First-principles data

compound, space group, system, theory, remark, E_f [eV/atom]
CrCo₂Si, No. 225, -, MACE-MPA-0 (machine-learned potential), -, -0.3
HfZr₂TaS₈, No. 3, "2D form, 1L nanosheet", r2SCAN+D3(BJ), doubtful: it includes the strain energy of another functional's geometry, -1.6
Mg₃CdZn₂O₆, No. 8, -, MACE-MPA-0 (machine-learned potential), -, -2.0
SnSi₂Ge₃, No. 44, -, PW91, doubtful: it includes the strain energy of another functional's geometry, 0.1
In4As3P, P-43m, -, DFT (PBE), -, -0.2
In₃Ga₂AlP₆, No. 6, -, PET-OMat-S (machine-learned potential), -, -0.3
MgCd₂ZnS₄, No. 156, -, DFT (PBEsol), -, -0.8
InGa3AlPAs4, Cm, -, r2SCAN meta-GGA, -, -0.5